Computed values

* GeH(GeH₃)(SiH₃)-GeH₃ + H₂O₂ reaction in water (Ge-Ge bond oxidation, SiGe cluster model), one-step oxidation pathway at c_etchant = 1 M, model with 3 additional explicit H₂O: ωB97M-V/SMD//B3LYP-D4 (remark: this method missed its lab check; ωB97M-V's barriers for Ge and SiGe are far above those from measured etch rates) decadic logarithm of the Eyring–Polanyi rate per bond in s⁻¹ at 25 °C with etchant at 1 mol dm⁻³ -17.5, Eyring log(k_2/M⁻¹ s⁻¹) per bond at 25 °C and infinite dilution -17.5
* aqueous Ge-O scission with H₃PO₄ as the etching species (Ge(OH)₃-OSiH₃ cluster for SiGe oxide), 1 M etchant, 4 more waters treated explicitly, associative channel: LC-ωPBE-D3(BJ)/SMD//B3LYP-D4 (remark: this method missed its lab check; the change with temperature is unreliable) decadic logarithm of the Eyring–Polanyi rate per bond in s⁻¹ at 80 °C with etchant at 1 mol dm⁻³ 3.7, decadic logarithm of the Eyring–Polanyi rate per bond in s⁻¹ at 160 °C with etchant at 1 mol dm⁻³ 3.2
* Ge-Ge scission by HF₂⁻(aq) (Ge model cluster: Ge(GeH₃)(OH)₂-GeH₃), 1 M etchant, +2 explicit H2O, direct reaction, no adduct formed: ωB97M-V/C-PCM//B3LYP-D4 (remark: this method missed its lab check; the change with temperature is unreliable; ωB97M-V's barriers for Ge and SiGe are far above those from measured etch rates) decadic logarithm of the Eyring–Polanyi rate per bond in s⁻¹ at 80 °C with etchant at 1 mol dm⁻³ -5.7
* breaking of the Si-Ge bond in a cluster model of SiGe, SiH₂(OH)-GeH₃, on reaction with F⁻ in the aqueous phase, 1 M etchant, 3 more waters treated explicitly, associative channel: ωB97M-V/C-PCM//B3LYP-D4 (remark: this method missed its lab check; the change with temperature is unreliable; rough, as its top isn't a saddle; ωB97M-V's barriers for Ge and SiGe are far above those from measured etch rates) decadic logarithm of the Eyring–Polanyi rate per bond in s⁻¹ at 80 °C with etchant at 1 mol dm⁻³ 6.9